Calculated properties

Q: What does PBE+D3 give for neutral $\mathrm{C_{i}}$ in rocksalt lanthanum monoselenide in Fm$\bar{3}$m, No. 225 (32-atom cell)?
A: The density of states within about 0.4 eV of the Fermi level is 0.516 states/eV per atom.

Q: What does GGA-PBE give for a (001)-cut slab of tantalum monocarbide (about 13 Å thick, with Nb for the outermost Ta)?
A: The density of states within about 0.2 eV of the Fermi level is 0.296 states/eV per atom.

Task: estimate the LDA result for neutral $\mathrm{V_{Te}}$ (next to 6 Bi) in Bi2 Pb2 Te5 in P$\bar{3}$m1, No. 164 (36-atom cell, from the pure elements) (remark: doubtful: it includes the strain energy of another functional's geometry).
Answer: formation energy 2.07 eV

Task: estimate the GGA-PBEsol result for $\mathrm{O_{N}}$ (site 1 of 3) in Hf1 N5 Zr4 in C2/m, No. 12 (1 in 15).
Answer: substitution energy -1.44 eV